Calculated properties

[r²SCAN+SOC] Pd6AlSn2 (space group P-62m), Zn-on-Sn substitution, Zn doping level: 25%: average DOS within approximately ±0.4 eV of the Fermi level = 0.363 states/eV per atom
[TM] ordered Ge0.4Si0.6 (space group C2/c), (110) surface, 9.4-Å-thick slab passivated with hydrogen: E_vac − E_VBM = 4.78 eV
[DFT-PBEsol] Cs2NaCrF6 (space group Fm-3m): computed largest eigenvalue gap in the neighborhood of the Fermi level = 2.142 eV, computed HOMO-LUMO energy gap ΔE_HL = 2.142 eV
[HSE06+D3(BJ)] LaHCl2 (space group R3m), neutral vacant La site, 28 atoms per supercell (remark: doubtful: differences from other cells or methods may come from unequal k-meshes, smearings or other settings): highest spin magnetic moment among all atomic sites = 0.521 μB
[DFT-PBEsol] Hf3RhAu2Al3 (space group P-62m): V/N = 17.4 Å3/atom
[DFT-r2SCAN] hexagonal MnCoGe (space group P6_3/mmc), Ga-on-Co substitution, 1 of 12 replaced: length of lattice vector a = 4.090 angstrom, c-axis lattice parameter = 5.372 angstrom, ⟨d_NN⟩ (dopant site, 11-fold coordination) = 2.685 angstrom, volumetric strain based on volume per atom = 1.842 %
[PBEsol+DMFT] infinite-layer LaNiO2: max. long-lived d moment (PM state) = 0.819 μB, highest instantaneous on-site magnetic moment of the d electrons = 1.082 μB
[DFT-PBEsol] Ba2TiSnO6 (space group Fm-3m), neutral interstitial Ti, 40 atoms per supercell (remark: doubtful: the moment doesn't fit the electron count, so bands are partly filled on this k-mesh): total spin magnetic moment of the cell = 0.593 μB, highest spin magnetic moment among all atomic sites = 0.397 μB
[DFT-PBEsol] Ag2CuIn (space group C2/m): average DOS within approximately ±0.4 eV of the Fermi level = 0.303 states/eV per atom
[DFT-r2SCAN] Hf2ZrNbN3 (space group R3m), (11-20) surface, 6.3 Å slab: average DOS within approximately ±0.2 eV of the Fermi level = 0.509 states/eV per atom
[DFT-HSE06] Cu2GeS2Te (space group Imm2) (remark: doubtful: it includes the strain energy of another functional's geometry): enthalpy of formation = -0.35 eV atom⁻¹
[TM] ScInAlN3 (space group C2/c): computed bandgap energy = 1.97 eV
[HSEsol] ordered Al0.75In1.25O3 (space group Imm2): hole effective mass (harmonic mean over directions) = 1.954 m_0
[BLYP] Y2Ir3Zn (space group R-3m), neutral vacant Ir site, 24 atoms per supercell: average DOS within approximately ±0.4 eV of the Fermi level = 0.647 states/eV per atom
[r²SCAN+D3(BJ)] MoVS3Se (space group Pmm2), neutral Mo antisite on the vanadium site (next to 2 S and 4 Se), 24 atoms per supercell: mean radial shift ⟨Δr⟩ of the defect's first neighbours (negative if inward) = 0.048 angstrom, greatest distance moved by any host atom = 0.058 angstrom
[vdW-DF2] SrAu6Si (space group R-3m), (10-10) surface, 5.8 Å slab (remark: doubtful: it includes the strain energy of another functional's geometry): γ_surf = 0.58 J/m²
[DFT-PBEsol] Fr2SnI4 (space group I4/mmm): elastic stiffness constant C13 = 5.64 GPa, elastic stiffness constant C33 = 25.00 GPa, elastic stiffness constant C44 = 2.08 GPa, Hill-averaged Poisson ratio = 0.334, polycrystalline longitudinal sound velocity = 1.996 km s⁻¹, v_t (polycrystal) = 0.997 km s⁻¹
[HSE12] Y4Sb3S (space group Cmmm), neutral vacant Sb site (site 1 of 2), 32 atoms per supercell: average DOS within approximately ±0.4 eV of the Fermi level = 0.271 states/eV per atom
[MS0] GdScGe (space group I4/mmm) (remark: doubtful: it includes the strain energy of another functional's geometry): enthalpy of formation = -0.77 eV atom⁻¹
[DFT-PBEsol] Sc2VPt9 (space group P4/mmm), neutral Pt-on-Sc antisite, 24-atom cell: mean radial shift ⟨Δr⟩ of the defect's first neighbours (negative if inward) = 0.003 angstrom, greatest distance moved by any host atom = 0.107 angstrom
[PBE0-1/3] Mg4SeTe3 (space group R3m), As substituting for Se, 1 in 4 (remark: doubtful): computed largest eigenvalue gap in the neighborhood of the Fermi level = 2.042 eV
[DFT-PBEsol] Mo3Cr (space group P4/mmm), Nb-on-Mo substitution (14-fold site), 1 of 24 replaced: average DOS within approximately ±0.4 eV of the Fermi level = 0.717 states/eV per atom
[DFT-r2SCAN] Hf5ZrO6 (space group P-6): V/N = 12.5 Å3/atom
[SevenNet-l3i5 (machine-learned potential)] Zr3IrNi2Zn3 (space group P-62m): enthalpy of formation = -0.52 eV atom⁻¹